DFT results

## V2Cl3Br3 in P-62m
N12-SX results
largest spin moment on one atom: 1.828 μB

## tetragonal MgMnSi(1 0 0) surface in P4/nmm, film thickness 3.8 Å
hybrid DFT (HSE06) results
remark: doubtful: the result may owe much to the strain of another method's geometry
largest spin moment on one atom: 3.545 μB

## Ru2Ni2Cu3 in R3m, (11-20) surface, 3.9 Å film
HISS results
remark: doubtful
largest spin moment on one atom: 1.853 μB

## trigonal TlGeVCl6 in P312
N12 results
largest spin moment on one atom: 1.910 μB

## cubic RbK2Bi in Fm-3m, substitutional Ba impurity at the Rb site (BaRb), 1 in every 8 substituted
TASK results
largest spin moment on one atom: 0.078 μB

## orthorhombic ThNpO2Se2 in Imma
DFT-PBEsol results
largest spin moment on one atom: 3.163 μB
energy of mixing from NpOSe and ThOSe in the P4/nmm structure: 45.96 meV/atom

## Na3CrO4, (100) surface slab, ~10 Å thick, indexed on the ordered crystal's axes, outermost O replaced by Se
DFT (r2SCAN) results
largest spin moment on one atom: 1.179 μB

## In2GaAl3P6 in P3m1, neutral In vacancy (site 2 of 2), 36-atom cell
revTPSS results
largest spin moment on one atom: 0.317 μB